Computed values

We ran HSEsol on a (001) slab of NaBiO<sub>2</sub> (P2<sub>1</sub>/m, monoclinic) (slab thickness = 19.4 Å) (remark: doubtful: the cells may differ in a second way, such as a distortion that only some of them made, so their differences needn't come from the stated change) and found that its calculated energy band gap is 2.9 eV.